When the reaction Ru(Me-amd)2(CO)2* → Ru(CH3NC(CH3)NCH2)(Me-amd)(CO)2* + H* on Ru(0001) precovered with 10.1 H per nm² (1.59 nm² cell, Me-amd: N,N'-dimethylacetamidinate) is calculated with harmonic transition-state theory on RPBE//rev-vdW-DF2 (remark: the search may have missed a lower arrangement of the layer; may be too fast, as any rise to the separated fragments isn't counted; the reactant is unbound in this method, so this means little), the lg(k<sub>fwd</sub>/s⁻¹) at 200 °C is 4.1, the lg(k<sub>fwd</sub>/s⁻¹) at 300 °C is 5.5 and the lg(k<sub>fwd</sub>/s⁻¹) at 400 °C is 6.6.

We ran harmonic transition-state theory on rev-vdW-DF2 on MoO(acac)* dissociation to Mo(acac)* + O* on the (321) surface of molybdenum (acac: acetylacetonate) (remark: this method missed its lab check on barriers; the barrier may be far too high, as the path may not begin at the reactant's lowest pose) and found that its lg(k<sub>fwd</sub>/s⁻¹) at 200 °C is 0.0, its lg(k<sub>fwd</sub>/s⁻¹) at 300 °C is 2.2, its lg(k<sub>fwd</sub>/s⁻¹) at 400 °C is 3.7 and its log10 of the backward rate constant in site⁻¹ s⁻¹ at 300 °C and unit coverages is 5.4.

We ran harmonic transition-state theory on optB88-vdW//rev-vdW-DF2 on the reaction Rh(acac)(cod)* → Rh(CH3C(O)CHC(CH2)O)(cod)* + H* on Rh(111) precovered with 10.2 H per nm² (1.57 nm² cell, acac: acetylacetonate, cod: 1,5-cyclooctadiene) (remark: the same calculation in rev-vdW-DF2 missed its lab check on clean surfaces' barriers; may be too fast, as any rise to the separated fragments isn't counted) and found that its lg(k<sub>fwd</sub>/s⁻¹) at 200 °C is 7.1, its lg(k<sub>fwd</sub>/s⁻¹) at 300 °C is 8.1 and its lg(k<sub>fwd</sub>/s⁻¹) at 400 °C is 8.9.

We ran harmonic transition-state theory on rev-vdW-DF2 on the reaction Ti(N(CH3)2)(NH2)* → Ti(HN(CH3)2)(NH)* on N/Ti-terminated TiN(100) (remark: this method missed its lab check on barriers) and found that its lg(k<sub>fwd</sub>/s⁻¹) at 200 °C is -7.9, its lg(k<sub>fwd</sub>/s⁻¹) at 300 °C is -4.0, its lg(k<sub>fwd</sub>/s⁻¹) at 400 °C is -1.3 and its log10 of the reverse rate constant in s⁻¹ at 300 °C is 5.4.